Simulation summary

Task: estimate the HSE06 result for interstitial O near the interface of Al2O3 on cation-terminated In0.5Ga0.5As(001) (0.7 Å into the In0.5Ga0.5As from interface 2, the lower cation-terminated (001) face of In0.5Ga0.5As against Al2O3, bonded to 1 As + 1 In at charge +2, bonded to 1 Al + 1 Ga + 1 In at charge -2) (remark: one site in one model; the defect moves or rebonds away from this site; its depth differs with its charge; this method missed its lab check).
Answer: isotropic As-75 hyperfine coupling of the atom with the most spin (charge state -1) -10.4 MHz